First-principles data

- Zn$_{15}$Nb in P$\bar{6}$m2: r²SCAN unscreened Drude ħω_p 4.85 eV, smallest principal Drude plasma energy ħω_p 3.87 eV, lowest plasmon frequency 13.88 eV, plasmonic quality factor −ε$_{1}$/ε$_{2}$ at 633 nm 0.32, solar-weighted absorptance of an optically thick sample 29 %, luminous transmittance T$_{lum}$ for a 10 nm thin film 11 %
- CaMg14Si in Amm2: r²SCAN unscreened Drude ħω_p 4.39 eV, smallest principal Drude plasma energy ħω_p 4.10 eV, lowest plasmon frequency 11.32 eV, plasmonic quality factor −ε$_{1}$/ε$_{2}$ at 633 nm 1.9, solar-weighted absorptance of an optically thick sample 16 %, luminous transmittance T$_{lum}$ for a 10 nm thin film 23 %
- CrW$_{2}$V in P4/mmm: r²SCAN unscreened Drude ħω_p 6.19 eV, lowest plasmon frequency 12.30 eV, solar-weighted absorptance of an optically thick sample 36 %, luminous transmittance T$_{lum}$ for a 10 nm thin film 15 %, spectral width of the hyperbolic regime 0.00 eV, average interband ε₂ between 800 and 2500 nm 43
- Sn$_{6}$Ni$_{6}$Sc in P6/mmm: r²SCAN unscreened Drude ħω_p 3.11 eV, smallest principal Drude plasma energy ħω_p 2.76 eV, lowest plasmon frequency 15.74 eV, solar-weighted absorptance of an optically thick sample 46 %, luminous transmittance T$_{lum}$ for a 10 nm thin film 22 %, spectral width of the hyperbolic regime 0.00 eV
- Au$_{5}$Sr$_{6}$ in Immm: r²SCAN unscreened Drude ħω_p 3.40 eV, smallest principal Drude plasma energy ħω_p 2.90 eV, lowest plasmon frequency 9.75 eV, plasmonic quality factor −ε$_{1}$/ε$_{2}$ at 633 nm 1.4, solar-weighted absorptance of an optically thick sample 36 %, luminous transmittance T$_{lum}$ for a 10 nm thin film 65 %
- Sn$_{2}$Zn$_{2}$Ca in P2$_{1}$/m: r²SCAN unscreened Drude ħω_p 4.14 eV, smallest principal Drude plasma energy ħω_p 1.46 eV, lowest plasmon frequency 12.53 eV, solar-weighted absorptance of an optically thick sample 41 %, luminous transmittance T$_{lum}$ for a 10 nm thin film 15 %, spectral width of the hyperbolic regime 0.62 eV
- GaRh$_{4}$Sr$_{2}$As$_{3}$ in P$\bar{4}$m2: r²SCAN unscreened Drude ħω_p 3.52 eV, smallest principal Drude plasma energy ħω_p 2.80 eV, lowest plasmon frequency 14.41 eV, plasmonic quality factor −ε$_{1}$/ε$_{2}$ at 633 nm 0.28, solar-weighted absorptance of an optically thick sample 41 %, luminous transmittance T$_{lum}$ for a 10 nm thin film 34 %
- Sn$_{2}$In$_{2}$Ag$_{7}$ in C2/m: r²SCAN unscreened Drude ħω_p 5.79 eV, smallest principal Drude plasma energy ħω_p 5.37 eV, lowest plasmon frequency 10.09 eV, plasmonic quality factor −ε$_{1}$/ε$_{2}$ at 633 nm 0.95, solar-weighted absorptance of an optically thick sample 23 %, luminous transmittance T$_{lum}$ for a 10 nm thin film 21 %
- LaNi2Ge2 in P4/nmm: r²SCAN unscreened Drude ħω_p 4.35 eV, smallest principal Drude plasma energy ħω_p 3.25 eV, lowest plasmon frequency 15.28 eV, solar-weighted absorptance of an optically thick sample 44 %, luminous transmittance T$_{lum}$ for a 10 nm thin film 35 %, spectral width of the hyperbolic regime 0.00 eV
- Ni$_{8}$Hf$_{3}$Mg in R3m: r²SCAN unscreened Drude ħω_p 2.61 eV, lowest plasmon frequency 15.65 eV, plasmonic quality factor −ε$_{1}$/ε$_{2}$ at 633 nm 0.40, solar-weighted absorptance of an optically thick sample 35 %, luminous transmittance T$_{lum}$ for a 10 nm thin film 20 %, spectral width of the hyperbolic regime 0.00 eV
- AlPt$_{6}$Ba$_{2}$Si in R$\bar{3}$m: r²SCAN unscreened Drude ħω_p 3.17 eV, smallest principal Drude plasma energy ħω_p 1.59 eV, lowest plasmon frequency 19.77 eV, solar-weighted absorptance of an optically thick sample 46 %, luminous transmittance T$_{lum}$ for a 10 nm thin film 26 %, spectral width of the hyperbolic regime 0.00 eV
- La2Pd3PtSn2 in P3m1: r²SCAN unscreened Drude ħω_p 4.79 eV, smallest principal Drude plasma energy ħω_p 3.63 eV, lowest plasmon frequency 11.75 eV, plasmonic quality factor −ε$_{1}$/ε$_{2}$ at 633 nm 0.06, solar-weighted absorptance of an optically thick sample 44 %, luminous transmittance T$_{lum}$ for a 10 nm thin film 47 %
- TlZnNd in P6$_{3}$/mmc: r²SCAN unscreened Drude ħω_p 3.18 eV, smallest principal Drude plasma energy ħω_p 2.02 eV, lowest plasmon frequency 11.67 eV, solar-weighted absorptance of an optically thick sample 45 %, luminous transmittance T$_{lum}$ for a 10 nm thin film 31 %, spectral width of the hyperbolic regime 0.00 eV
- Ru$_{3}$ZrSc$_{2}$ in P$\bar{3}$m1: r²SCAN unscreened Drude ħω_p 5.65 eV, smallest principal Drude plasma energy ħω_p 5.57 eV, lowest plasmon frequency 11.47 eV, solar-weighted absorptance of an optically thick sample 43 %, luminous transmittance T$_{lum}$ for a 10 nm thin film 26 %, spectral width of the hyperbolic regime 0.00 eV
- In$_{3}$Pd$_{2}$Y$_{2}$ in C2/m: r²SCAN unscreened Drude ħω_p 3.99 eV, smallest principal Drude plasma energy ħω_p 3.72 eV, lowest plasmon frequency 12.21 eV, plasmonic quality factor −ε$_{1}$/ε$_{2}$ at 633 nm 0.25, solar-weighted absorptance of an optically thick sample 39 %, luminous transmittance T$_{lum}$ for a 10 nm thin film 30 %
- ordered Ba$_{0.5}$Sr$_{0.5}$Zn in P4/mmm: r²SCAN unscreened Drude ħω_p 4.35 eV, smallest principal Drude plasma energy ħω_p 3.82 eV, lowest plasmon frequency 8.83 eV, plasmonic quality factor −ε$_{1}$/ε$_{2}$ at 633 nm 0.63, solar-weighted absorptance of an optically thick sample 33 %, luminous transmittance T$_{lum}$ for a 10 nm thin film 39 %